Calculations on Cu1 Y2 in Pnma with DFT-r2SCAN yield a field gradient Vzz (Cu) of -3.64 ×10²¹ V/m², a field gradient's asymmetry (Cu) of 0.77, a quadrupole coupling size (Cu) of 19.4 MHz and a highest NQR line (Cu) of 10.6 MHz.